Computed values

α-cristobalite SiO2(101) with 4.9 single silanols per nm², etch step (*O)3Si(NH2) + HF(g) → (*O)3SiF + NH3(g) (HF replacing NH2), 1.63 nm² cell by HSE06-D3(BJ)//r²SCAN+rVV10 with a ωB97M-V cluster correction (remark: not checked against measurements) => energy of adsorption before reaction (negative = favourable) -0.72 eV, relative energy of the separated products (separated reactants = 0) -0.68 eV, reaction energy before product desorption (relative to isolated reactants) -0.99 eV, E_des of the gaseous product 0.31 eV
Si(111)-H surface, reaction Si2H6(g) + H* → SiH3* + SiH4(g) (exchange with a surface group; the molecule's Si atom gives one of its own H atoms to the leaving group, and takes the surface's) at a surface Si atom, 1.15 nm² slab cell by r²SCAN+rVV10 (remark: not checked against measurements) => ΔE_ads before reaction (negative if bound) -0.19 eV, reaction energy after desorption of the gaseous product, relative to the separated reactants -0.30 eV, energy of the adsorbed products relative to the separated reactants, before desorption -0.42 eV, desorption energy of the volatile product 0.12 eV